| Compound | Symmetry | System | Method | Remark | Result |
|---|---|---|---|---|---|
| DyNbO4 | C2/c | at 300 K | r2SCAN | - | median MFP of heat-carrying phonons 21 nm; median group velocity of heat-carrying phonons 2.9 km/s; median relaxation time of heat-carrying phonons 5.7 ps |
| BiGaTeO6 | P312 | - | r2SCAN | - | rms atomic displacement of bismuth per Cartesian direction at 0 K 0.032 Å; rms atomic displacement of gallium per Cartesian direction at 0 K 0.037 Å; rms atomic displacement of tellurium per Cartesian direction at 0 K 0.029 Å; rms atomic displacement of oxygen per Cartesian direction at 0 K 0.055 Å |
| CaZnP | C2/m | - | r2SCAN | - | rms displacement of P along the a axis at 298 K 0.082 Å; rms vibrational amplitude of P in the b direction at 298 K 0.090 Å; rms vibrational amplitude of phosphorus in the c direction at 298 K 0.098 Å |
| Ag3InAl2Se6 | I-4 | - | r²SCAN+rVV10 and r²SCAN | - | electron–LO-phonon coupling constant αe 0.359; polaronic binding energy of a conduction electron 9.9 meV; effective mass of the electron polaron 0.15 m₀; hole Fröhlich parameter αh 0.804; E_bind of the hole polaron 22 meV; mean longitudinal optical phonon energy 27 meV |
| rubidium niobate | P-1 | - | r2SCAN | - | rms displacement of O along the a axis at 298 K 0.110 Å; rms vibrational amplitude of O in the b direction at 298 K 0.120 Å; rms vibrational amplitude of oxygen in the c direction at 298 K 0.116 Å |
| Ca2NiMnO6 | P312 | - | r²SCAN+U and HSE06 | signs depend on the cell's orientation | piezoelectric strain tensor component d14 3.8 pC/N; piezoelectric strain tensor component d22 -0.1 pC/N |
| CaZn2Sb2 | P-3m1 | electrons | r²SCAN + SOC | The undoped crystal's own electrons and holes change the coefficient by 10 μV/K or more up to 10¹⁹ per cm³ at 300 K, up to 10¹⁹ at 600 K and up to 10²⁰ at 900 K, and the second set's often at heavier doping and lower temperature too. Those values hang on the overlap, and on giving electrons and holes the same relaxation time. r2SCAN can close a real gap. HSE06 gives these bands a gap of 0.27 eV | maximum S²σ/τ at 300 K 12 ×10¹⁰ W/(m K² s); maximum S²σ/τ at 600 K 37 ×10¹⁰ W/(m K² s); maximum S²σ/τ at 900 K 68 ×10¹⁰ W/(m K² s) |
| antimony pentoxide | C2/c | 300 K | r2SCAN | - | lattice contribution to the thermal conductivity 17 W/m·K; lattice thermal conductivity κ_pure of isotopically pure material 17 W/m·K; phonon thermal conductivity for a grain size of 100 nm 9.4 W/m·K; phononic thermal diffusivity 6.5 mm²/s; isochoric heat capacity Cv 2.60 MJ/(m³ K); heat-capacity-weighted anharmonic linewidth (% of frequency) 1.1 |
| cordierite (Mg2Al4Si5O18) | - | 300 K | r2SCAN | - | lattice thermal conductivity κL of an individual 100 nm crystallite along the a axis 3.5 W/m·K; lattice thermal conductivity along the b axis within a single 100 nm grain 3.6 W/m·K; lattice thermal conductivity κL of an individual 100 nm crystallite along the c axis 5.2 W/m·K |
| Cs2Hg3S4 | Ibam | holes in the valence band | HSE06 + SOC | The holes are so heavy that they may hop rather than move in bands, which the calculation assumes | thermopower at 300 K for a doping level of 1e+18 cm⁻³ 718 uV/K; thermopower at 300 K for a doping level of 1e+19 cm⁻³ 520 uV/K; thermopower at 300 K for a doping level of 1e+20 cm⁻³ 325 uV/K; thermopower at 300 K for a doping level of 1e+21 cm⁻³ 154 uV/K |
| ordered Mg0.5Cd0.5Se | Pmc2_1 | - | r²SCAN+rVV10 and r²SCAN | signs depend on the cell's orientation | piezoelectric strain tensor component d15 12.1 pC/N; piezoelectric strain tensor component d24 12.1 pC/N; piezoelectric strain tensor component d31 4.6 pC/N; piezoelectric strain tensor component d32 4.4 pC/N; piezoelectric strain tensor component d33 -8.7 pC/N |
| titanium diantimonide | I4/mcm | - | PBEsol + SOC | - | phonon energy ħω below which 50% of the resistivity ρ(77 K) arises 12 meV |